## InAl3Sb4 (space group P-43m)
G0W0@r2SCAN (with r2SCAN's spin-orbit coupling added) results
theoretical least direct gap by G0W0 with spin-orbit coupling: 1.48 eV
theoretical excess of the least direct gap over the band gap by G0W0 with spin-orbit coupling: 0.02 eV